First-principles data

Crystal & Case & Functional & Remark & Result \\
\hline
amorphous InGaZnO4 of low density (5.24 g/cm³) & Ga atom (bonded to 4 O; 3.26 Å from the defect) at interstitial H (charge -1; as a hydroxyl; nearest metals Ga at 2.6 Å, In at 2.7 Å, In at 2.7 Å, In at 2.9 Å and Zn at 3.0 Å) & LAK on r2SCAN geometries & such values missed their lab check; a learned potential made the glass; metals trap two of the electrons, and in HSE06 such forms are almost never as stable as charge +1; includes a lasting rearrangement of the glass & nuclear quadrupole coupling constant C_Q of ⁷¹Ga 13.2 MHz \\
amorphous mixed oxide of indium, gallium and zinc in the atomic proportions 1:3:2 & Ga atom (bonded to 5 O; 3.95 Å from the defect) at interstitial H (charge -1; as a hydroxyl; nearest metals Zn at 2.6 Å, Ga at 2.6 Å, Ga at 2.7 Å, In at 3.3 Å and In at 3.3 Å) & LAK on r2SCAN geometries & such values missed their lab check; a learned potential made the glass; metals trap two of the electrons, and in HSE06 such forms are almost never as stable as charge +1 & nuclear quadrupole coupling constant C_Q of ⁷¹Ga 12.4 MHz \\
amorphous form of Ga$_{2}$O$_{3}$ & Ga atom (bonded to 5 O; 3.46 Å from the defect) at interstitial H (charge -1; as H on metal; nearest metals Ga at 1.5 Å, Ga at 1.9 Å, Ga at 2.9 Å, Ga at 3.2 Å and Ga at 3.3 Å) & r2SCAN & such values missed their lab check; a learned potential made the glass; usually not the lowest form at this charge & nuclear quadrupole coupling constant C_Q of ⁷¹Ga -20.3 MHz; EFG asymmetry parameter η 0.89 \\